Computed values

With GGA-PBEsol, we obtain for V3Te4 (R-3) a mean density of states in a window of roughly ±0.4 eV centred on EF of 0.948 states/eV per atom.

Calculations on Au3Ag4Cu2In3 (P3m1) with r²SCAN yield a mean density of states in a window of roughly ±0.4 eV centred on EF of 0.260 states/eV per atom.

With TPSS, we obtain for WMnFeGa (F-43m) a mean density of states in a window of roughly ±0.4 eV centred on EF of 0.302 states/eV per atom.

Calculations on tetragonal BaSrZrTaO6 (I-4m2, tetragonal) with GAM yield a mean density of states in a window of roughly ±0.4 eV centred on EF of 0.207 states/eV per atom.